[PBEsol] ZnInAlS₄ (I4̄), -1.5% (100) biaxial strain (remark: without LO-TO splitting): top zone-centre optical mode = 449 cm-1